Simulation summary

PET-OMat-S (machine-learned potential) run on Al-Ru-Cu compound Al₂RuCu (space group Fm3̄m) finished: mean atomic volume = 13.4 Å3/atom
HSE06 run on ordered VMo₀.₇₅W₀.₂₅ (space group Fmmm) finished: mean atomic volume = 14.3 Å3/atom
r²SCAN+rVV10 run on AgCd2InS4 (space group I-42m), at 3 GPa finished: mean atomic volume = 23.6 Å3/atom
rev-vdW-DF2 run on hafnium zirconium molybdenum telluride HfZrMoTe₆ (space group P3m1) finished: mean atomic volume = 29.0 Å3/atom